First-principles data

Compound	Space group	Theory	Remark	Result
As4BeGe2Zn	I-4, No. 82	r2SCAN	signs depend on the cell's orientation	optical-phonon contribution to the Pockels tensor element r63 0.59 pm/V; optical-phonon contribution to the Pockels tensor element r41 0.58 pm/V; optical-phonon contribution to the Pockels tensor element r51 0.00 pm/V; optical-phonon contribution to the Pockels tensor element r13 -0.06 pm/V
Ca4F14Zn3	P-62m, No. 189	r2SCAN	signs depend on the cell's orientation	optical-phonon contribution to the Pockels tensor element r11 -1.42 pm/V
Au3InTe4Ti	P-43m, No. 215	r²SCAN and r²SCAN+rVV10	signs depend on the cell's orientation	optical-phonon contribution to the Pockels tensor element r41 -2.63 pm/V
ZnO	R3m	r2SCAN	signs depend on the cell's orientation	optical-phonon contribution to the Pockels tensor element r33 -0.63 pm/V; optical-phonon contribution to the Pockels tensor element r13 -0.07 pm/V; optical-phonon contribution to the Pockels tensor element r51 0.16 pm/V; optical-phonon contribution to the Pockels tensor element r22 -0.04 pm/V
C5A3 (pentacalcium trialuminate)	-	r2SCAN	signs depend on the cell's orientation	optical-phonon contribution to the Pockels tensor element r51 0.59 pm/V; optical-phonon contribution to the Pockels tensor element r23 -0.20 pm/V; optical-phonon contribution to the Pockels tensor element r42 0.26 pm/V; optical-phonon contribution to the Pockels tensor element r13 0.13 pm/V; optical-phonon contribution to the Pockels tensor element r33 -0.09 pm/V
CaMo2O8Sr	I-4m2, No. 119	r2SCAN	signs depend on the cell's orientation	optical-phonon contribution to the Pockels tensor element r13 1.03 pm/V; optical-phonon contribution to the Pockels tensor element r51 0.36 pm/V
MgGaON	Pca21	r2SCAN	signs depend on the cell's orientation	optical-phonon contribution to the Pockels tensor element r33 -1.36 pm/V; optical-phonon contribution to the Pockels tensor element r13 0.82 pm/V; optical-phonon contribution to the Pockels tensor element r23 0.72 pm/V; optical-phonon contribution to the Pockels tensor element r51 0.58 pm/V; optical-phonon contribution to the Pockels tensor element r42 0.53 pm/V
BaSi2O2N2	Cmc21	r2SCAN	signs depend on the cell's orientation	optical-phonon contribution to the Pockels tensor element r42 1.61 pm/V; optical-phonon contribution to the Pockels tensor element r51 -0.52 pm/V; optical-phonon contribution to the Pockels tensor element r13 -0.16 pm/V; optical-phonon contribution to the Pockels tensor element r33 0.10 pm/V; optical-phonon contribution to the Pockels tensor element r23 0.25 pm/V
magnesium telluromolybdate	P21212, No. 18	r²SCAN and r²SCAN+rVV10	signs depend on the cell's orientation	optical-phonon contribution to the Pockels tensor element r52 -2.91 pm/V; optical-phonon contribution to the Pockels tensor element r41 -2.01 pm/V; optical-phonon contribution to the Pockels tensor element r63 -1.15 pm/V
CuAlS2	P-4m2	r2SCAN	signs depend on the cell's orientation	optical-phonon contribution to the Pockels tensor element r13 0.11 pm/V; optical-phonon contribution to the Pockels tensor element r51 0.60 pm/V
Br3CsHg	P3121, No. 152	r²SCAN and r²SCAN+rVV10	signs depend on the cell's orientation	optical-phonon contribution to the Pockels tensor element r11 -3.01 pm/V; optical-phonon contribution to the Pockels tensor element r41 -1.19 pm/V
CsDyS4Si	P212121, No. 19	r²SCAN and r²SCAN+rVV10	signs depend on the cell's orientation	optical-phonon contribution to the Pockels tensor element r52 0.53 pm/V; optical-phonon contribution to the Pockels tensor element r63 0.16 pm/V; optical-phonon contribution to the Pockels tensor element r41 0.10 pm/V
terbium indate	P63cm, No. 185	r2SCAN	signs depend on the cell's orientation	optical-phonon contribution to the Pockels tensor element r33 -1.07 pm/V; optical-phonon contribution to the Pockels tensor element r51 0.55 pm/V; optical-phonon contribution to the Pockels tensor element r13 0.00 pm/V
LiNbO3-type zinc metastannate	R3c, No. 161	r2SCAN	signs depend on the cell's orientation	optical-phonon contribution to the Pockels tensor element r13 -1.88 pm/V; optical-phonon contribution to the Pockels tensor element r33 -1.16 pm/V; optical-phonon contribution to the Pockels tensor element r51 -0.55 pm/V; optical-phonon contribution to the Pockels tensor element r22 0.33 pm/V
HgMg2Se3	Cc, No. 9	r²SCAN and r²SCAN+rVV10	signs depend on the cell's orientation	optical-phonon contribution to the Pockels tensor element r33 4.52 pm/V; optical-phonon contribution to the Pockels tensor element r21 2.32 pm/V; optical-phonon contribution to the Pockels tensor element r62 1.53 pm/V; optical-phonon contribution to the Pockels tensor element r23 -1.92 pm/V; optical-phonon contribution to the Pockels tensor element r11 -1.08 pm/V; optical-phonon contribution to the Pockels tensor element r51 -1.51 pm/V
AlGaO8P2	C2, No. 5	r2SCAN	signs depend on the cell's orientation	optical-phonon contribution to the Pockels tensor element r61 0.29 pm/V; optical-phonon contribution to the Pockels tensor element r32 -0.44 pm/V; optical-phonon contribution to the Pockels tensor element r63 0.32 pm/V; optical-phonon contribution to the Pockels tensor element r12 0.06 pm/V; optical-phonon contribution to the Pockels tensor element r41 0.15 pm/V; optical-phonon contribution to the Pockels tensor element r43 -0.03 pm/V